Simulation summary

We ran a hydrogen-like model (on r2SCAN+rVV10's band mass) on Sb on In's site in In4As3P in Pmm2 (remark: a hydrogen-like estimate) and found that its E_C − E_D (DD-RSH-CAM) is 0.00 eV and its distance of the deepest charge transition level from the closer band edge, calculated with DD-RSH-CAM is 0.02 eV.

We ran the study of a defect in DD-RSH-CAM (with r2SCAN+rVV10's lattice and size correction) on a native arsenic interstitial (As(i)) in AsBa2IS3 in Pnma, orthorhombic and found that its E_C − E_D (DD-RSH-CAM) is 2.07 eV, its defect acceptor ionization energy E_A − E_V from DD-RSH-CAM is 2.06 eV and its distance of the deepest charge transition level from the closer band edge, calculated with DD-RSH-CAM is 2.06 eV.